Computed values

We ran PET-OMat-S (machine-learned potential) on tetragonal MgAg2SiS4 (space group No. 82) (remark: without LO-TO splitting) and found that its highest phonon wavenumber at q = 0 (without LO–TO splitting) is 475 cm^-1.
When Sn2TaSe4Te2 (space group C2/m) (-0.5% biaxial strain in the (001) plane) is calculated with rVV10 (remark: without LO-TO splitting), the highest phonon wavenumber at q = 0 (without LO–TO splitting) is 193 cm^-1.
We ran MACE-MPA-0 (machine-learned potential) on cubic Ca3AlO (space group No. 221) (+1% uniaxial strain along [110], other dimensions held) (remark: without LO-TO splitting) and found that its highest phonon wavenumber at q = 0 (without LO–TO splitting) is 260 cm^-1.
We ran DFT (PBEsol) on GdAuZn2Ga (space group I-4m2) (remark: without LO-TO splitting) and found that its highest phonon wavenumber at q = 0 (without LO–TO splitting) is 256 cm^-1.